Simulation summary

- vacant N site near the boundary between SiO<sub>2</sub> and GaN(1-100), 0.5 Å into the GaN from interface 1: TASK (remark: one site in one model; one charge is only metastable; the same calculation in HSE06 missed its lab check) Fermi level position above the GaN VBM where the stable charge state changes between -1 and -2 3.77 eV, Fermi level position above the GaN VBM where the stable charge state changes between -2 and -3 4.37 eV